Simulation summary

Within PBEsol, Al2Cu3Ag2 (No. 12) (-3% strain along the [001] axis, no transverse cell relaxation) is found to have a lowest optical phonon at the zone centre (negative if imaginary) of 85.48 cm⁻¹. CoRuZrSc (No. 216) was studied in r²SCAN (remark: doubtful: a missing or small moment may come from starting with too little spin, or none), where its lowest optical phonon at the zone centre (negative if imaginary) equals 182.8 cm⁻¹. Al5AsSb4 (No. 160) (+2% uniaxial deformation along [1-100]) was studied in HSE06, where its lowest optical phonon at the zone centre (negative if imaginary) equals 40.90 cm⁻¹. In5Sb3S3 (Pmm2) was studied in PET-OMat-S (machine-learned potential), where its lowest optical phonon at the zone centre (negative if imaginary) equals -27.80 cm⁻¹. dicobalt nitride (No. 58) was studied in vdW-DF-C09, where its lowest optical phonon at the zone centre (negative if imaginary) equals 118.8 cm⁻¹. Within HSE06, Au2As (No. 225) is found to have a lowest optical phonon at the zone centre (negative if imaginary) of 70.38 cm⁻¹. D022 VAl3 (I4/mmm) (+1.6% uniaxial strain along [100], other dimensions held) was studied in HSE06, where its lowest optical phonon at the zone centre (negative if imaginary) equals 223.2 cm⁻¹. Al2CoFe (No. 225) (at 10 GPa) was studied in EAM (force field), where its lowest optical phonon at the zone centre (negative if imaginary) equals 218.1 cm⁻¹. Ni3Ti2ZrSi3 (No. 156) was studied in r²SCAN, where its lowest optical phonon at the zone centre (negative if imaginary) equals 122.8 cm⁻¹. Cd4MgS4Se (R3m) (+1.6% biaxial strain in the (11-20) plane) was studied in PBEsol, where its lowest optical phonon at the zone centre (negative if imaginary) equals 28.93 cm⁻¹. Within PBEsol, IrTi3Hf2 (No. 166) is found to have a lowest optical phonon at the zone centre (negative if imaginary) of 94.33 cm⁻¹. Within PET-OMAD-S (machine-learned potential), CdNa2Se2 (No. 156) is found to have a lowest optical phonon at the zone centre (negative if imaginary) of 68.65 cm⁻¹, a mean lattice thermal conductivity at 300 K of 1.140 W/(m K), a lattice thermal conductivity across the c axis at 300 K of 1.329 W/(m K), a lattice thermal conductivity along the c axis at 300 K of 0.764 W/(m K) and a mean lattice thermal conductivity at 300 K with a single isotope of each element of 1.146 W/(m K).